Calculated properties

amorphous SiO2 with 4.1 Si-CH3 per nm², band of the symmetric C-H stretch of CH3 bonded to Si (6 modes per cell), 1.5 nm² cell by rev-vdW-DF2 (remark: one small patch, and a learned potential made the glass) -> avg. bond length (stretching bonds) 1.101 angstrom
hydroxylated α-Al2O3(0001), with 15.3 bridging OH per nm², band of the O-H stretch of OH bonded to two Al (one mode per cell) at the reacting site after the step O-H* + Hf(MeCp)2Me(OMe) → O-Hf(MeCp)2(OMe)* + CH4, 1.4 nm² cell by PBEsol (remark: the product may have lower forms) -> avg. bond length (stretching bonds) 0.974 angstrom
H-terminated Si(100)-(2×1) (one H per dimer atom), band of the Mo-Cl stretch of Cl bonded to Mo (mixed with the motion of the slab's own bonds; one mode per cell) at the reacting site after the step Si-H* + MoCl5 → Si-MoCl4* + HCl, 1.2 nm² cell by rev-vdW-DF2 (remark: the product may have lower forms) -> avg. bond length (stretching bonds) 2.317 angstrom
clean GaN(10-10), band of the N-H stretch of NH bonded to three Ga (one mode per cell) at the reacting site after the step H2O(g) → OH* + H* (at two bonded surface atoms (bare Ga and bare N)), 1.3 nm² cell by rev-vdW-DF2 (remark: the product may have lower forms) -> avg. bond length (stretching bonds) 1.031 angstrom